We ran HSE06 on the (11$\bar{2}$0) surface of CaPtAs in No. 187 (8.4 Å film) (remark: doubtful: it includes the strain energy of another functional's geometry) and found that its surface formation energy is 1.1 J/m².